- 4H-SiC (P63mc), Y on C's site, 4H polytype, quasi-cubic (k) C site, charge +3, Y relaxed off the site, like an interstitial beside a vacancy, no free-carrier scattering, 1e20 defects/cm³, averaged over directions: HSE06 (partly with r2SCAN force constants) + T-matrix and Boltzmann transport (remark: the same calculation in r2SCAN missed its lab check on dopants that give free carriers; the defect's scattering is probably a little low; from a small supercell, whose images affect the defect strongly) lattice thermal conductivity at 300 K (free paths limited by boundaries to 20 nm) 19.9 W/(m K), lattice thermal conductivity at 300 K (free paths limited by boundaries to 100 nm) 34.8 W/(m K), lattice thermal conductivity at 300 K (free paths limited by boundaries to 1000 nm) 54.5 W/(m K)
- GaInZnO₄ (R3m, #160), Ca replacing Ga (Ca_Ga), ordered host, defect charge -1, defect density 1E20/cm³, carrier scattering of phonons omitted, direction-averaged: PBEsol (partly with r2SCAN force constants) + T-matrix and Boltzmann transport (remark: the same calculation in r2SCAN missed its lab check on dopants that give free carriers; the real, disordered material conducts heat much less well) lattice thermal conductivity at 300 K (with only the defect's mass change) 22.9 W/(m K)
- MgO (Fm-3m), Ga on Mg's site, charge +1, no free-carrier scattering, 1e20 defects/cm³: PBEsol (partly with r2SCAN force constants) + T-matrix and Boltzmann transport (remark: the same calculation in r2SCAN missed its lab check on dopants that give free carriers) lattice thermal conductivity at 300 K (with only the defect's mass change) 45.8 W/(m K)
- wurtzite AlN (P6₃mc, #186), interstitial H atom (Hᵢ), q = +1, defect density 1×10²⁰ cm⁻³, without phonon-carrier scattering, orientational average: PBEsol (partly with r2SCAN force constants) + T-matrix and Boltzmann transport (remark: the same calculation in r2SCAN missed its lab check on dopants that give free carriers; the defect's scattering is probably a little low; rough, as an atom is too loosely held to be harmonic) lattice thermal conductivity at 300 K (with only the defect's force-constant change, as if it had no mass) 110 W/(m K)